r2SCAN+rVV10 gives TlHP₂O₇ (P2₁/c) a self-trapping energy EST of a hole of 1.075 eV and a self-trapped hole level depth of 2.91 eV.
r2SCAN+rVV10 gives Cd(C₄H₃O₂N₂)Cl·H₂O (P2₁/c) a self-trapping energy EST of a hole of 0.47 eV and a self-trapped hole level depth of 1.13 eV.
r2SCAN+rVV10 gives BaMg2Cl6 (P-31m) a self-trapping energy EST of a hole of 1.13 eV and a self-trapped hole level depth of 3.02 eV.
DFT-r2SCAN predicts that Pb₂ZrTiO₆ (P4mm) (remark: no self-trapped carrier was found) has a self-trapping energy EST of a hole of 0.00 eV.
r2SCAN+rVV10 predicts that Mg2CdZnS4 (I-42m) (remark: no self-trapped carrier was found) has a self-trapping energy EST of a hole of 0.00 eV.
DFT-r2SCAN predicts that spinel ZnGa2O4 (Fd-3m) has a self-trapping energy EST of a hole of 0.20 eV and a self-trapped hole level depth of 0.94 eV.
r2SCAN+rVV10 gives Cd₃BeTe₄ (P4̄3m) (remark: no self-trapped carrier was found) a self-trapping energy EST of a hole of 0.00 eV.
DFT-r2SCAN predicts that zinc-blende YN (remark: no self-trapped carrier was found) has a self-trapping energy EST of a hole of 0.00 eV.
DFT-r2SCAN predicts that CaLaGa₃OS₆ (Cmm2) has a self-trapping energy EST of a hole of 0.266 eV and a self-trapped hole level depth of 0.81 eV.
DFT-r2SCAN predicts that InGa₂N₃ (Cmc2₁) (remark: no self-trapped carrier was found) has a self-trapping energy EST of a hole of 0.00 eV.
r2SCAN+rVV10 predicts that beta-NaFeO2-type CdGeN₂ (remark: no self-trapped carrier was found) has a self-trapping energy EST of a hole of 0.00 eV.
DFT-r2SCAN gives Mg₃ZnSe₄ (Pmn2₁) (remark: no self-trapped carrier was found) a self-trapping energy EST of a hole of 0.00 eV.